Simulation summary

Sb3O4F (P21/c) was studied in r2SCAN, where its Sb 5s orbital occupancy per atom equals 1.5, its barycentre of the filled part of the Sb 5s band referenced to the valence band edge E_v equals -6.01 eV, its Sb 5p orbital occupancy per atom equals 1.5, its barycentre of the filled part of the Sb 5p band referenced to the valence band edge E_v equals -3.51 eV, its O 2p orbital occupancy per atom equals 5.0 and its barycentre of the filled part of the O 2p band referenced to the valence band edge E_v equals -3.19 eV.